{"compound": "CoFCl", "space_group": "P21/m", "system": "sheet, 2 layers", "method": "PBEsol+SOC", "maximum site-projected spin moment [Bohr magnetons]": 2.575, "maximum absolute m_orb over all atomic sites [Bohr magnetons]": 0.226}
{"compound": "Al2 Fe5 Si1", "space_group": "Fmmm", "method": "r2SCAN", "maximum site-projected spin moment [Bohr magnetons]": 2.442}
{"compound": "BaLaNO", "space_group": "Pmc21", "system": "neutral F interstitial, 32-atom cell", "method": "r²SCAN+D4", "maximum site-projected spin moment [Bohr magnetons]": 0.133}
{"compound": "Co1 Fe2 Ni1 (112̄0)", "space_group": "R3m", "system": "slab thickness = 4.9 Å", "method": "HISS", "maximum site-projected spin moment [Bohr magnetons]": 3.371}
{"compound": "protactinium(IV) chloride", "space_group": "I4₁/amd", "method": "r2SCAN", "maximum site-projected spin moment [Bohr magnetons]": 0.916}
{"compound": "Br1 Cl2 Cs3", "space_group": "P3̄m1", "system": "O replacing Cl, sublattice concentration 1/8", "method": "PBEsol", "remark": "doubtful: two programs disagree under PBEsol", "maximum site-projected spin moment [Bohr magnetons]": 0.963}
{"compound": "La1 Mn1 O6 Sb1 (112̄0)", "space_group": "P312", "system": "slab thickness = 10.2 Å", "method": "vdW-DF-cx", "maximum site-projected spin moment [Bohr magnetons]": 2.590}
{"compound": "Co1 La2 Ni1 O6", "space_group": "R3̄", "method": "r²SCAN+rVV10", "maximum site-projected spin moment [Bohr magnetons]": 1.462}
{"compound": "C2 Cd1 Co1 O6", "space_group": "R3̄", "method": "PBEsol", "maximum site-projected spin moment [Bohr magnetons]": 2.557}
{"compound": "potassium hexachloromanganate(II)", "space_group": "Im3̄m", "method": "PBEsol", "maximum site-projected spin moment [Bohr magnetons]": 4.444}
{"compound": "Cs1 I3 V1", "space_group": "P6₃/mmc", "method": "HSE06", "remark": "not the ground state", "maximum site-projected spin moment [Bohr magnetons]": 2.817, "expt.": "ordered moment 1.6 μB (CsNiCl3 type, for V, extrapolated to 0 K)"}
{"compound": "Al1 Cr1 La3 S7", "space_group": "P6₃", "method": "r²SCAN+rVV10", "maximum site-projected spin moment [Bohr magnetons]": 3.540}
{"compound": "Cu1 H2 O6 Se2", "space_group": "P2₁/c", "system": "Ag replacing Cu, sublattice concentration 1/4", "method": "HSE06", "remark": "not the ground state", "maximum site-projected spin moment [Bohr magnetons]": 0.773}
{"compound": "H1 K3 Te1", "space_group": "Pm3̄m", "system": "Bi replacing Te, sublattice concentration 1/8", "method": "r2SCAN", "remark": "doubtful: differences from other cells or methods may come from unequal k-meshes, smearings or other settings", "maximum site-projected spin moment [Bohr magnetons]": 0.633}
{"compound": "La1 O6 Os1 Ra2 (110)", "space_group": "Fm3̄m", "system": "slab thickness = 6.1 Å", "method": "HSE06", "remark": "not the ground state", "maximum site-projected spin moment [Bohr magnetons]": 1.463}
{"compound": "Ba2 Ca1 Fe1 O6 (110)", "space_group": "Fm3̄m", "system": "slab thickness = 11.5 Å", "method": "HSE12s", "maximum site-projected spin moment [Bohr magnetons]": 3.096}
{"compound": "Ba1 Co2 O8 P2", "space_group": "P3̄", "method": "r2SCAN", "maximum site-projected spin moment [Bohr magnetons]": 2.540}
{"compound": "K4HClBr2", "space_group": "P2/m", "system": "O substituting for Cl, 1 in 4", "method": "rMS-RPBEl", "remark": "doubtful: differences from other cells or methods may come from unequal k-meshes, smearings or other settings", "maximum site-projected spin moment [Bohr magnetons]": 0.741}
{"compound": "gadolinium orthoniobate (010)", "space_group": "C2/c", "system": "slab thickness = 16.5 Å", "method": "PBEsol", "maximum site-projected spin moment [Bohr magnetons]": 6.873}
{"compound": "CsRhSe2", "space_group": "P-3m1", "system": "neutral Cs vacancy, 36-atom cell", "method": "HLE16", "maximum site-projected spin moment [Bohr magnetons]": 0.058}
{"compound": "SrNi2As2O8", "space_group": "R-3", "method": "GAM", "maximum site-projected spin moment [Bohr magnetons]": 1.548}
{"compound": "Cl6 Cr1 Na1 Tl2 (112̄0)", "space_group": "P3̄m1", "system": "slab thickness = 10.3 Å", "method": "PBEsol", "maximum site-projected spin moment [Bohr magnetons]": 2.722}
{"compound": "Ba2MnO3", "space_group": "C2/c", "method": "PBEsol", "remark": "not the ground state", "maximum site-projected spin moment [Bohr magnetons]": 3.776}
{"compound": "Co1 F6 Pt1", "space_group": "P3̄1c", "method": "r²SCAN+rVV10", "maximum site-projected spin moment [Bohr magnetons]": 2.675}
{"compound": "perovskite YTiO₃", "method": "r²SCAN+D3(BJ)-ATM", "maximum site-projected spin moment [Bohr magnetons]": 0.713, "expt.": "ordered moment 0.77 μB (powder, for Ti, low temperature, neutron diffraction)"}
{"compound": "Mg4 Ni1 O5 (100)", "space_group": "C2/m", "system": "slab thickness = 12.8 Å", "method": "HSE06", "maximum site-projected spin moment [Bohr magnetons]": 1.729}
{"compound": "NaFeGe2O6", "space_group": "C2/c", "system": "(001) surface, 10.5 Å film", "method": "r2SCAN", "remark": "not the ground state", "maximum site-projected spin moment [Bohr magnetons]": 3.978}
{"compound": "K2OsBr6", "space_group": "C2/m", "system": "(001) surface, 5.9 Å film", "method": "r2SCAN", "maximum site-projected spin moment [Bohr magnetons]": 1.408}
{"compound": "F6 Mn1 Ni1 (112̄0)", "space_group": "R3̄", "system": "slab thickness = 7.4 Å", "method": "r²SCAN+rVV10", "maximum site-projected spin moment [Bohr magnetons]": 2.781}
{"compound": "Ba1 Mn1 O6 W1", "space_group": "P312", "method": "r²SCAN+rVV10", "maximum site-projected spin moment [Bohr magnetons]": 2.643}
{"compound": "CsYMnBr6", "space_group": "P312", "method": "EV93", "maximum site-projected spin moment [Bohr magnetons]": 4.476}
{"compound": "ordered Si₀.₅Ge₀.₅", "space_group": "P4̄m2", "system": "neutral Ge monovacancy (next to 2 Ge and 2 Si), simulation box of 64 atoms", "method": "HLE16", "maximum site-projected spin moment [Bohr magnetons]": 0.291}